DFT results

- LaTiNO2 in Pmma, no. 51, under 5 GPa: r²SCAN cell volume per atom 12 Å³/atom
- InAlO3 in R3m, no. 160, biaxial ε∥ = -3%, (11-20) plane: AM05 (remark: doubtful) hole eff. mass (directional harmonic avg.) 1.579 m_e